When Al5N2PAs2 (R3m) (at 8 GPa) is calculated with PBE0, the calculated minimum direct energy gap is 0.397 eV.